First-principles data

[PET-OMat-S (machine-learned potential)] In₃GaSeS₃ (Pm): E_f = -0.51 eV per atom
[PET-OMAD-S (machine-learned potential)] lead zinc tin selenide Pb₂ZnSnSe₄ (P2/m): E_f = -0.44 eV per atom
[PBEsol] magnesium cadmium selenide MgCdSe₂ (Pmc2₁): E_f = -0.89 eV per atom
[mBEEF] LaZnAsO (R3̄m) (remark: doubtful: it includes the strain energy of another functional's geometry): E_f = -2.05 eV per atom
[PBEsol] intermetallic IrCoAl₂ (Fm3̄m): E_f = -0.78 eV per atom
[optB88-vdW] Mg₄TeS₂Se (Pmm2) (remark: doubtful: it includes the strain energy of another functional's geometry): E_f = -1.39 eV per atom
[PBEsol] intermetallic WRh₂Al (P4/mmm): E_f = -0.62 eV per atom
[HSE06+D3(BJ)] CGa₄Cl₆O (R3m): E_f = -0.88 eV per atom